Calculated properties

Compound & Space group & Functional & Hole mass (harmonic mean over directions) [m_e] \\
\hline
Pb$_{3}$CdS$_{4}$ & Pmn2$_{1}$, #31 & r2SCAN & 0.156 \\